{"compound": "NiRhMo2", "space_group": "Pmmn, No. 59", "method": "rSCAN", "mean density of states in a window of roughly ±0.4 eV centred on E_F [states/eV per atom]": 0.702}
{"compound": "PbSnIn4Zn2Sr2", "space_group": "P4mm, No. 99", "system": "1 + 1 superlattice", "method": "DFT (PBEsol)", "remark": "doubtful: the k-mesh, or the interpolation on it, may be too coarse", "mean density of states in a window of roughly ±0.4 eV centred on E_F [states/eV per atom]": 0.327}
{"compound": "B27-TiB", "method": "DFT (PBEsol)", "mean density of states in a window of roughly ±0.4 eV centred on E_F [states/eV per atom]": 0.543}
{"compound": "Sn2Cu2Ca", "space_group": "C2/m, No. 12", "method": "HSE12s", "mean density of states in a window of roughly ±0.4 eV centred on E_F [states/eV per atom]": 0.297}
{"compound": "α-MoB2", "method": "mTASK", "mean density of states in a window of roughly ±0.4 eV centred on E_F [states/eV per atom]": 0.440}
{"compound": "CdMg3Ca4", "space_group": "Im-3m, No. 229", "method": "DFT (r2SCAN)", "mean density of states in a window of roughly ±0.4 eV centred on E_F [states/eV per atom]": 0.759}
{"compound": "Zr4SeS", "space_group": "C2/m, No. 12", "method": "DFT (r2SCAN)", "mean density of states in a window of roughly ±0.4 eV centred on E_F [states/eV per atom]": 0.544}
{"compound": "VTe2", "space_group": "P-3m1, No. 164", "method": "r²SCAN+D3(BJ)", "mean density of states in a window of roughly ±0.4 eV centred on E_F [states/eV per atom]": 0.703, "degree of spin polarisation around E_F [%]": 72.03, "c11 [GPa]": 21.24, "c12 [GPa]": 88.34, "c13 [GPa]": 24.75, "c33 [GPa]": 34.40}
{"compound": "Ni4Nb3Ta", "space_group": "I4mm, No. 107", "method": "hybrid DFT (HSE06)", "mean density of states in a window of roughly ±0.4 eV centred on E_F [states/eV per atom]": 0.465}
{"compound": "Rh2TiSi", "space_group": "I4/mmm, No. 139", "method": "DFT (r2SCAN)", "mean density of states in a window of roughly ±0.4 eV centred on E_F [states/eV per atom]": 0.481}
{"compound": "Cr2Mn3In", "space_group": "P4/mmm", "method": "DFT (r2SCAN)", "mean density of states in a window of roughly ±0.4 eV centred on E_F [states/eV per atom]": 0.790}
{"compound": "PtSiGe", "space_group": "P4/nmm, No. 129", "system": "1 + 1 superlattice", "method": "OFR2", "mean density of states in a window of roughly ±0.4 eV centred on E_F [states/eV per atom]": 0.351}
{"compound": "Ga4Co6FeMn", "space_group": "Cmmm, No. 65", "system": "2 + 2 superlattice", "method": "DFT (PBEsol)", "mean density of states in a window of roughly ±0.4 eV centred on E_F [states/eV per atom]": 0.639, "degree of spin polarisation around E_F [%]": 19.48, "largest local magnetic moment (spin contribution) [μB]": 2.807}
{"compound": "Rh5Ru5Cr2", "space_group": "Pmmm, No. 47", "system": "1 + 1 superlattice", "method": "DFT (PBEsol)", "mean density of states in a window of roughly ±0.4 eV centred on E_F [states/eV per atom]": 1.128}
{"compound": "Cu3Ti2", "space_group": "P4/nmm, No. 129", "method": "DFT (r2SCAN)", "mean density of states in a window of roughly ±0.4 eV centred on E_F [states/eV per atom]": 0.427, "degree of spin polarisation around E_F [%]": 5.62, "largest local magnetic moment (spin contribution) [μB]": 0.347}
{"compound": "MgPtAl", "space_group": "P63/mmc", "method": "revTPSS", "mean density of states in a window of roughly ±0.4 eV centred on E_F [states/eV per atom]": 0.306}